{"formula": "amorphous InGaZnO4", "case": "O atom (bonded to 3 In and 1 Ga; 3.99 Å from the defect) at an O vacancy holding one H (charge +1; as H on metal; the missing O was bonded to 1 In and 2 Ga; nearest metals Ga at 1.9 Å, Ga at 2.1 Å, In at 2.3 Å, Zn at 2.8 Å and Zn at 3.1 Å)", "xc": "DFT-r2SCAN", "remark": "such values missed their lab check; a learned potential made the glass; includes a lasting rearrangement of the glass", "C_Q(¹⁷O) [MHz]": 3.54, "electric-field-gradient (EFG) asymmetry η": 0.32}